1. In<sub>6</sub>P<sub>3</sub>As<sub>2</sub>Sb [P-4m2], at 6 GPa: GGA-PBEsol (remark: doubtful: the gap is so narrow that the bands may be inverted) harmonic mean of the directional hole effective masses 0.073 m₀
2. Li4TiCO6 [C2]: GGA-PBEsol calculated E<sub>g</sub>^dir 4.208 eV
3. ordered Ba<sub>0.25</sub>Ca<sub>0.75</sub> [Fm-3m], on the lattice of BaSr3: GGA-PBE (remark: doubtful) DOS near E<sub>F</sub> (about ±0.2 eV) 1.745 states/eV per atom, average Fermi velocity 2.514 10⁵ m/s
4. Cd2SSe [P3m1]: GGA-PBE enthalpy of formation -0.6 eV atom⁻¹
5. silver antimonate [R-3], on the lattice of KSbO3: GGA-PBE elastic tensor component C<sub>11</sub> 111.3 GPa, elastic tensor component C<sub>12</sub> 25.86 GPa, elastic tensor component C<sub>13</sub> -33.28 GPa, elastic tensor component C<sub>33</sub> -27.77 GPa, elastic tensor component C<sub>44</sub> -9.42 GPa
6. SnPbAu<sub>4</sub>P<sub>4</sub> [Amm2]: vdW-DF2 calculated electronic band gap 0.0 eV
7. Mn<sub>2</sub>YDyO<sub>6</sub> [P3]: PBE+U unit cell dimension a 6.218 Å, c-axis length 11.54 Å
8. Sn<sub>8</sub>SSe<sub>4</sub>Te<sub>3</sub> [Pm], on the lattice of Ge8SSe4Te3: rev-vdW-DF2 DOS near E<sub>F</sub> (about ±0.4 eV) 0.120 states/eV per atom
9. Sn3TeSe5 [P3m1]: DFT-LDA calculated electronic band gap 0.0 eV
10. ordered Bi<sub>2</sub>S<sub>1.5</sub>Te<sub>1.5</sub> [R3m]: DFT-LDA (remark: doubtful: the gap is so narrow that the bands may be inverted) harmonic mean of the directional hole effective masses 0.398 m₀
11. NdSmMg<sub>2</sub> [Fm-3m]: GGA-PBEsol V/N 29 A^3/atom
12. Pd3Ag3Sn2 [R-3m], on the lattice of Pd3Cu3Sn2: GGA-PBEsol DOS near E<sub>F</sub> (about ±0.2 eV) 0.303 states/eV per atom